Calculated properties

With r²SCAN+rVV10, we obtain for Sn2ThN [No. 129] a G of 27 GPa and an elastic modulus of 72 GPa.